ScInPb6 [Fm-3m] | r²SCAN+rVV10 | formation energy: -0.08 eV/atom
BiNbO4 [Pnna] | HSE06 | formation energy: -2.14 eV/atom
TiPdSi [Pnma] | r2SCAN | formation energy: -0.87 eV/atom
RbNdO2 [R-3m] | r2SCAN | formation energy: -2.80 eV/atom
Li2PtCd [F-43m] | r2SCAN | formation energy: -0.48 eV/atom
CaHgPb2 [P4/mmm] | r2SCAN | formation energy: -0.38 eV/atom
La2GeSe [P4/mmm] | r²SCAN+rVV10 | formation energy: -1.69 eV/atom
Ba15SrTi16O48 [R3m] | r²SCAN+rVV10 | formation energy: -3.49 eV/atom
Bi2AuGeSe5 [P2/m] | r²SCAN+rVV10 | formation energy: -0.26 eV/atom
Cd3PI2Br [Pm] | HSE06+D3 | formation energy: -0.50 eV/atom
PbO [P63/mmc] | r2SCAN | formation energy: -0.90 eV/atom; vs lab value: PbO (phase not stated): formation enthalpy -1.13 eV/atom (298 K)
KBa2Ge2Cl [Cmmm] | PBEsol | formation energy: -1.06 eV/atom
KTa3Te6 [R-3] | optB86b-vdW | formation energy: -0.39 eV/atom
ZnAl3HfN5 [R3m] | r²SCAN+rVV10 | formation energy: -1.41 eV/atom
fluorite-type MgF2 | HSE06 | formation energy: -3.52 eV/atom; vs lab value: MgF2 (P42/mnm): formation enthalpy -1113 kJ/mol (298 K)
TiNbGaC [P63mc] | r2SCAN | formation energy: -0.76 eV/atom
ordered K0.5Li1.5Se [C2/m] | PBEsol | formation energy: -1.18 eV/atom
BiPaO4 [Pmmn] | BEEF-vdW | formation energy: -2.65 eV/atom
Fe2Al [P-3m1] | r2SCAN | formation energy: -0.23 eV/atom
HgNb3S6 [P-6m2] | r2SCAN | formation energy: -1.06 eV/atom
ThSb2O2(BO3)2 [R-3m] | r²SCAN+rVV10 | formation energy: -2.40 eV/atom
CaPa2N4 [Cmcm] | r2SCAN | formation energy: -1.70 eV/atom
Li6SrSi [R-3m] | r2SCAN | formation energy: -0.11 eV/atom
NaNbO2 [P-6m2] | HSE06 | formation energy: -2.31 eV/atom